Computed values

[PBEsol] CaMg₃O₄ (space group Pm-3m): ρ_calc = 3.452 g/cc, ⟨dNN⟩ = 2.200 Å, lattice constant a = 4.399 Å, mean bond length at the Ca site for 6-fold coordination = 2.200 Å, mean bond length at the Mg site for 6-fold coordination = 2.200 Å
[PBEsol] GaAl₂As₂Sb (space group I-4m2): lattice constant a = 4.132 Å, c-axis length = 17.51 Å, ρ_calc = 4.392 g/cc, ⟨dNN⟩ = 2.507 Å